Simulation summary

Within WC, the intermetallic Ir4RhAl5(1 1 0) surface (space group P4/mmm) (film thickness 8.5 Å) (remark: doubtful: it includes the strain energy of another functional's geometry) is found to have a surface energy of 2.1 J/m2.
MoWSiGe3 (space group Amm2) was studied in DFT (LDA), where its D(E) averaged from about 0.4 eV below to about 0.4 eV above EF equals 0.224 states/eV per atom.